(11-22) SnNi₂Sb surface [P-6m2] by RPBE -> adsorption energy of H by RPBE 0.03 eV
(001) Hg₂Pd₅Y surface [I4/mmm] by RPBE -> adsorption energy of H by RPBE -0.04 eV
(001) CrNaAs surface [P4/nmm] by RPBE -> adsorption energy of H by RPBE 0.55 eV, adsorption energy of OH by RPBE -0.08 eV, adsorption energy of H less that of OH by RPBE 0.64 eV
IrPt3Pb4 [P21/m], (001) surface, slab: large by RPBE -> adsorption energy of H by RPBE -0.33 eV, adsorption energy of S by RPBE -0.41 eV, adsorption energy of H less that of S by RPBE 0.09 eV
(100) Th₃LaCN₃ surface [Pm-3m] by RPBE -> adsorption energy of H by RPBE -0.12 eV
LiCo2Ni6Ga9As2 [P2/m], (010) surface by RPBE (remark: relaxed again to a volume 8% larger than its try's) -> adsorption energy of H by RPBE -0.33 eV, adsorption energy of OH by RPBE -0.24 eV, adsorption energy of H less that of OH by RPBE -0.09 eV
(001) PdNiGe surface [P4/nmm] by RPBE -> adsorption energy of H by RPBE 0.53 eV, adsorption energy of S by RPBE 0.09 eV, adsorption energy of H less that of S by RPBE 0.45 eV
(001) ZrScAsP surface [P4/nmm], slab: large by RPBE -> adsorption energy of H by RPBE 0.94 eV, adsorption energy of CO by RPBE -0.45 eV, adsorption energy of H less that of CO by RPBE 1.38 eV